1. gaseous SiH2F2, name: difluorosilane: ωB97M-V//ωB97X-D3(BJ) first vertical ionization energy 12.82 eV, adiabatic ionization potential 12.04 eV
2. gaseous VO2(OH), name: hydroxodioxovanadium: ωB97M-V//ωB97X-D3(BJ) (remark: not checked against measurements; the double hybrid and the other functionals disagree) first vertical ionization energy 11.28 eV, adiabatic ionization potential 10.67 eV
3. gaseous SiFBr, name: bromofluorosilylene: PBE0-D3(BJ)//ωB97X-D3(BJ) first vertical ionization energy 10.09 eV, adiabatic ionization potential 9.72 eV
4. gaseous GeH(OMe)2, name: hydridodimethoxogermanium: ωB97M-V//ωB97X-D3(BJ) (remark: not checked against measurements) first vertical ionization energy 8.18 eV, adiabatic ionization potential 7.03 eV, E(neutral) − E(anion) with both at the neutral equilibrium geometry 1.19 eV, adiabatic electron affinity 2.15 eV, vertical electron detachment energy of the anion 2.77 eV
5. gaseous BH3(NCMe), name: (acetonitrile)trihydridoboron: B2GP-PLYP-D3(BJ)//ωB97X-D3(BJ) (remark: not checked against measurements) first vertical ionization energy 10.26 eV, adiabatic ionization potential 8.80 eV, adiabatic electron affinity 0.02 eV, vertical electron detachment energy of the anion 1.33 eV
6. gaseous SiCl2(OH), name: dichloro(hydroxo)silicon: B2GP-PLYP-D3(BJ)//ωB97X-D3(BJ) (remark: not checked against measurements) first vertical ionization energy 8.86 eV, adiabatic ionization potential 7.48 eV, E(neutral) − E(anion) with both at the neutral equilibrium geometry 1.38 eV, adiabatic electron affinity 2.49 eV, vertical electron detachment energy of the anion 3.52 eV
7. gaseous MgCl(NH2), name: amidochloromagnesium: B2GP-PLYP-D3(BJ)//ωB97X-D3(BJ) (remark: not checked against measurements) first vertical ionization energy 9.20 eV, adiabatic ionization potential 8.92 eV, E(neutral) − E(anion) with both at the neutral equilibrium geometry 0.16 eV, adiabatic electron affinity 0.60 eV, vertical electron detachment energy of the anion 1.30 eV
8. gaseous AsH2(NHtBu), name: (tert-butylamino)arsine: PBE0-D3(BJ)//ωB97X-D3(BJ) (remark: not checked against measurements) first vertical ionization energy 8.54 eV
9. gaseous FeCpCl(CO), name: carbonylchloro(cyclopentadienyl)iron: r2SCAN-D4//ωB97X-D3(BJ) (remark: not checked against measurements; a ground state's spin is unsure) first vertical ionization energy 7.63 eV, adiabatic ionization potential 7.51 eV, E(neutral) − E(anion) with both at the neutral equilibrium geometry 1.55 eV, adiabatic electron affinity 1.69 eV, vertical electron detachment energy of the anion 2.47 eV
10. gaseous CoBr, name: cobalt monobromide: r2SCAN-D4//ωB97X-D3(BJ) (remark: not checked against measurements; not a one-electron transition, so may not be a spectrum's first strong band) first vertical ionization energy 8.56 eV
11. gaseous Sb4, name: tetraantimony: r2SCAN-D4//ωB97X-D3(BJ) (remark: not checked against measurements) first vertical ionization energy 7.99 eV, adiabatic ionization potential 7.59 eV, adiabatic electron affinity 0.82 eV, vertical electron detachment energy of the anion 1.41 eV
12. gaseous GeHEt3, name: triethylgermane: PBE0-D3(BJ)//ωB97X-D3(BJ) (remark: not checked against measurements) first vertical ionization energy 9.27 eV, adiabatic ionization potential 8.45 eV
13. gaseous YBr3, name: yttrium tribromide: r2SCAN-D4//ωB97X-D3(BJ) (remark: not checked against measurements) first vertical ionization energy 9.91 eV, adiabatic ionization potential 9.66 eV, E(neutral) − E(anion) with both at the neutral equilibrium geometry 1.62 eV, adiabatic electron affinity 1.73 eV, vertical electron detachment energy of the anion 1.83 eV
14. gaseous CFBr, name: bromofluoromethylene: r2SCAN-D4//ωB97X-D3(BJ) (remark: this method's mean absolute error is over its lab check's limit) first vertical ionization energy 10.30 eV
15. gaseous Ge(CF3), name: (trifluoromethyl)germanium: r2SCAN-D4//ωB97X-D3(BJ) (remark: not checked against measurements) first vertical ionization energy 8.41 eV, adiabatic ionization energy (AIE) including structural rearrangement of the cation 7.36 eV, E(neutral) − E(anion) with both at the neutral equilibrium geometry 1.77 eV, adiabatic electron affinity 1.91 eV, vertical electron detachment energy of the anion 1.98 eV
16. gaseous TiCl2Br2, name: dibromodichlorotitanium: r2SCAN-D4//ωB97X-D3(BJ) first vertical ionization energy 10.47 eV
17. gaseous Sb(OEt)2, name: diethoxoantimony: ωB97M-V//ωB97X-D3(BJ) (remark: not checked against measurements) first vertical ionization energy 7.42 eV, adiabatic ionization potential 6.83 eV, E(neutral) − E(anion) with both at the neutral equilibrium geometry 0.89 eV, adiabatic electron affinity 1.26 eV, vertical electron detachment energy of the anion 1.40 eV
18. gaseous Zn(OSiMe3)2, name: bis(trimethylsiloxo)zinc: PBE0-D3(BJ)//ωB97X-D3(BJ) (remark: not checked against measurements) first vertical ionization energy 9.07 eV, adiabatic ionization potential 8.82 eV, adiabatic electron affinity 0.74 eV, vertical electron detachment energy of the anion 2.29 eV
19. gaseous Zr(SiCl3)Cl3, name: trichloro(trichlorosilyl)zirconium: ωB97M-V//ωB97X-D3(BJ) (remark: not checked against measurements) first vertical ionization energy 9.79 eV, adiabatic ionization energy (AIE) including structural rearrangement of the cation 8.81 eV, E(neutral) − E(anion) with both at the neutral equilibrium geometry 1.94 eV, adiabatic electron affinity 2.48 eV, vertical electron detachment energy of the anion 2.88 eV
20. gaseous Te(NMe2)2, name: bis(dimethylamido)tellurium: CCSD(T)//ωB97X-D3(BJ) (remark: not checked against measurements) first vertical ionization energy 7.91 eV, adiabatic ionization potential 7.15 eV, adiabatic electron affinity 0.44 eV, vertical electron detachment energy of the anion 1.48 eV
21. gaseous SnEt3Cl, name: chlorotriethyltin: r2SCAN-D4//ωB97X-D3(BJ) (remark: not checked against measurements) first vertical ionization energy 8.73 eV, adiabatic ionization potential 8.11 eV, adiabatic electron affinity 0.31 eV, vertical electron detachment energy of the anion 1.85 eV
22. gaseous Al(SiH3)Cl2, name: dichloro(silyl)aluminium: CCSD(T)//ωB97X-D3(BJ) (remark: not checked against measurements) first vertical ionization energy 10.51 eV, adiabatic ionization potential 9.51 eV, E(neutral) − E(anion) with both at the neutral equilibrium geometry 0.26 eV, adiabatic electron affinity 1.20 eV, vertical electron detachment energy of the anion 2.18 eV
23. gaseous CoF, name: cobalt monofluoride: B2GP-PLYP-D3(BJ)//ωB97X-D3(BJ) (remark: not checked against measurements; a ground state's spin is unsure) first vertical ionization energy 8.53 eV, adiabatic ionization potential 8.47 eV, E(neutral) − E(anion) with both at the neutral equilibrium geometry 1.51 eV, adiabatic electron affinity 1.58 eV
24. gaseous SeH(SiH3), name: hydrido(silyl)selenium: PBE0-D3(BJ)//ωB97X-D3(BJ) (remark: not checked against measurements) first vertical ionization energy 9.32 eV, adiabatic ionization potential 9.10 eV